Simulation summary

Formula  Method  Remark  Surface-diffusion hop rate per path, lowest-barrier direction, 25 °C [s⁻¹]  Surface-diffusion hop rate per path, lowest-barrier direction, 100 °C [s⁻¹]  Surface-diffusion hop rate per path, lowest-barrier direction, 250 °C [s⁻¹]  Surface-diffusion hop rate per path, lowest-barrier direction, 400 °C [s⁻¹]
a single Ir adatom on Ru(0001) under 3% of biaxial tension  transition-state theory on r2SCAN+rVV10  not checked against measurements  25  4200  1.4e+06  3.5e+07
single Cu adatom atop a coherently strained Co monolayer on Cu(111)  transition-state theory on PBEsol  not checked against measurements; the added element's arrangement is assumed; only a scale, as the barrier is under 3 kT  2.3e+11  3.6e+11  5.9e+11  7.7e+11
one W adatom on W(110) with substitutional Cu at x = 0.25 in the first atomic layer  transition-state theory on PBEsol with r2SCAN+rVV10's prefactor  not checked against measurements; the added element's arrangement is assumed  3.2e-09  5.1e-05  3.2  1400
single Co adatom on the Mo(100) surface  transition-state theory on RPBE with PBEsol's prefactor  the same calculation in r2SCAN+rVV10 missed its lab check on barriers; the program warned about an electronic state; functionals disagree on its spin  0.00021  0.38  2000  230000